First-principles data

When Sb substituting for Te in TaMo3S6Te2 (space group P-6m2) (1 in 6) is calculated with PBE+D3(BJ), the ΔE$_{sub}$ is 0.62 eV.

We ran PBEsol on $\mathrm{Hf_{Ta}}$ in ordered Ta$_{0.4}$Nb$_{0.6}$N (space group No. 187) (1/8 substitution) (remark: doubtful: it includes the strain energy of another functional's geometry) and found that its ΔE$_{sub}$ is -0.32 eV.

We ran PBE on $\mathrm{As_{Sb}}$ (site 1 of 4) in ordered Ga$_{0.75}$Al$_{0.25}$Sb (space group No. 156) (1/16 substitution) and found that its ΔE$_{sub}$ is -0.19 eV.

When $\mathrm{P_{C}}$ in ordered Ta$_{0.5}$Nb$_{0.5}$C (space group No. 166) (1/14 substitution) is calculated with PBEsol, the ΔE$_{sub}$ is 1.46 eV.